DFT results

According to DFT-r2SCAN, H_i defect in amorphous In-Al-Zn oxide, cation ratio In:Al:Zn = 3:1:2 (charge -1, as a hydroxyl whose O is bonded to Zn at 2.00 Å, In at 2.24 Å, In at 2.37 Å, with the next O 2.25 Å from H) (remark: a learned potential made the glass; this method's wavenumbers just missed their lab check) has a harmonic O-H stretch wavenumber of 3578 cm-1, a O-H bond length of 0.976 Å and a Bader charge of H of 0.60 e.

At the DFT-r2SCAN level, interstitial H in amorphous In2O3 (in cells of 150 atoms) (charge +1, as a hydroxyl whose O is bonded to In at 2.15 Å, In at 2.22 Å, In at 2.28 Å, with the next O 1.62 Å from H) (remark: a learned potential made the glass; this method's wavenumbers just missed their lab check) shows a harmonic O-H stretch wavenumber of 2957 cm-1, a O-H bond length of 1.004 Å and a Bader charge of H of 0.62 e.